Simulation summary

K$_3$TeF (Pm-3m, no. 221), (001) biaxial strain, ε = +2.4% by GGA-PBE => calculated smallest direct gap 2.323 eV
Pb2SnTiO6 (R3m) by HSEsol => calculated band gap 4.0 eV